Task: estimate the r²SCAN+rVV10 result for the (010) facet of LiCdBSe₃ [Cc].
Answer: surface energy γ 0.48 J/m²

Q: What does r²SCAN give for the (011) facet of HfSnO₄ [Pmc2₁]?
A: The surface energy γ is 0.98 J/m².

Task: estimate the r²SCAN+rVV10 result for the (01-12) surface of LuScO3 [R-3].
Answer: surface energy γ 1.53 J/m²

Q: What does r²SCAN+rVV10 give for the (201) facet of NaLiTe [P4/nmm]?
A: The surface energy γ is 0.33 J/m².

Q: What does r²SCAN+rVV10 give for the (210) facet of LiBiSe₂ [Fd-3m]?
A: The surface energy γ is 0.54 J/m².

Q: What does r²SCAN give for the (150) facet of Ti₄NbC₃N₂ [Immm]?
A: The surface energy γ is 1.61 J/m².

Task: estimate the r²SCAN result for the (10-11) facet of Cu₇S₃Cl₄ [R3].
Answer: surface energy γ 0.29 J/m²

Q: What does r²SCAN+rVV10 give for the (001) facet of C11b WSi₂?
A: The surface energy γ is 2.97 J/m².

Q: What does r²SCAN+rVV10 give for the (101) surface of AuAlTe2 [I-42d] (remark: may be polar)?
A: The surface energy γ is 0.43 J/m².

Q: What does r²SCAN give for the (001) facet of stannite Ag₂ZnSiSe₄?
A: The surface energy γ is 0.36 J/m².

Task: estimate the r²SCAN+U result for the (001) facet of Mg₆ZnVO₈ [P4/mmm] (remark: may be polar).
Answer: surface energy γ 1.10 J/m²

Q: What does r²SCAN+U+rVV10 give for the (201) facet of CuTaCOF₆ [P2₁3] (remark: perhaps lowered by a distortion)?
A: The surface energy γ is 0.15 J/m².

Q: What does r²SCAN+rVV10 give for the (021) facet of Ba₃Ir [Cmcm]?
A: The surface energy γ is 0.28 J/m².

Q: What does r²SCAN give for the (10-1) facet of Ta₂W₃Si₁₀ [C2/m]?
A: The surface energy γ is 2.53 J/m².

Task: estimate the r²SCAN result for the (24-61) facet of Fe₃Ni [R-3m].
Answer: surface energy γ 2.58 J/m²

Task: estimate the r²SCAN result for the (103) facet of ZrCu₆Ga₆ [Immm].
Answer: surface energy γ 1.47 J/m²

Q: What does r²SCAN+rVV10 give for the (112) facet of Sr₃La₂Te₁₀ [I4/mmm]?
A: The surface energy γ is 0.53 J/m².

Q: What does r²SCAN+rVV10 give for the (111) facet of Tl₂Mg₈Te₉ [Pm-3m]?
A: The surface energy γ is 0.30 J/m².

Task: estimate the r²SCAN result for the (30-31) surface of NF3 [P63mc].
Answer: surface energy γ 0.02 J/m²

Task: estimate the r²SCAN result for the (20-1) facet of MnCrSe₂ [C2/m].
Answer: surface energy γ 0.50 J/m²

Q: What does r²SCAN give for the (101) facet of Be₂InGa₃Sn₂As₈ [P2]?
A: The surface energy γ is 0.74 J/m².

Task: estimate the r²SCAN result for the (110) facet of half-Heusler NbIrGe.
Answer: surface energy γ 2.47 J/m²

Task: estimate the r²SCAN result for the (10-13) surface of KNbTe2 [P63/mmc] (remark: may be polar).
Answer: surface energy γ 0.35 J/m²

Q: What does r²SCAN give for the (10-11) surface of HfTi3 [P63/mmc]?
A: The surface energy γ is 2.17 J/m².

Q: What does r²SCAN give for the (0001) facet of Ag₂Al₇ [P-31m]?
A: The surface energy γ is 0.76 J/m².

Q: What does r²SCAN+U give for the (42-1) facet of Lu₃BiMo₂O₁₂ [C2]?
A: The surface energy γ is 0.76 J/m².

Q: What does r²SCAN give for the (111) facet of LiLaMg₂ [F-43m] (another cut)?
A: The surface energy γ is 0.87 J/m².

Task: estimate the r²SCAN result for the (111) facet of LiGaSn₂N₄ [I-42m] (remark: may be polar).
Answer: surface energy γ 2.04 J/m²

Q: What does r²SCAN give for the (0001) facet of HfAl₄C₄ [R3m]?
A: The surface energy γ is 1.18 J/m².

Task: estimate the r²SCAN+rVV10 result for the (100) surface of Mg3HgSe4 [P-43m].
Answer: surface energy γ 0.62 J/m²

Q: What does r²SCAN give for the (10-10) facet of BaCa₂PN [P6₃/mmc] (remark: perhaps lowered by a distortion)?
A: The surface energy γ is 1.24 J/m².

Task: estimate the r²SCAN+rVV10 result for the (211) surface of In4Ge4O13F [F-43m].
Answer: surface energy γ 1.14 J/m²